Simulation summary

Nb3Cr3C2N4 [P3m1] was studied in MACE-MPA-0 (machine-learned potential), where its lowest optical phonon at the zone centre (negative if imaginary) equals -82.26 cm⁻¹.

BiGaIr₂Nb₂ [No. 122] was studied in PBEsol, where its elastic Debye temperature equals 288.7 K.